Calculated properties

[ωB97M-V/SMD//B3LYP-D4 with no outer waters] aqueous [TiCl2(OH)2(H2O)2]⁻, distorted octahedral, doublet: Ti–Cl Wiberg bond index (min) = 0.46, max. WBI(Ti–Cl) = 0.47, smallest WBI between Ti and coordinated OH⁻ = 0.73, highest Wiberg bond index (WBI) between Ti and a hydroxide ligand = 0.87, Wiberg bond index between titanium and the aqua ligand = 0.21